DFT results

Ge$_3$C [P$\bar{4}$m2] / r²SCAN / mean atomic volume 17.0 A^3/atom
Zn$_4$HfSiO$_8$ [I$\bar{4}$] / GGA-PBE / electron band mass 0.34 m_e
MgScS$_2$I [I$\bar{4}$m2] / GGA-PBEsol / electron band mass 0.96 m_e
Co$_3$NiSi$_8$ [I4/mmm], ε$_{biax}$ = +2% in the (001) plane / PET-OMat-S (machine-learned potential) / mean atomic volume 13.1 A^3/atom
BaB$_2$S$_4$ [Cc], ε$_{biax}$ = -1.2% in the (100) plane / PBEsol+D3 / calculated minimum direct band gap 2.443 eV
Li$_6$CdCl$_8$ [Fm$\bar{3}$m] / rSCAN (remark: doubtful) / harmonic mean of the directional hole effective masses 1.287 m_e
AgBiO$_2$ [C2/m], [001] axis strained uniaxially by +2.4% / LDA / energy relative to the unstrained structure 2.317 meV/atom / applied uniaxial stress (σ > 0 for tension) 1.796 GPa
SiGe$_7$ [P$\bar{4}$3m] / GFN1-xTB (tight binding) (remark: without LO-TO splitting) / highest optical phonon frequency at Γ 305 1/cm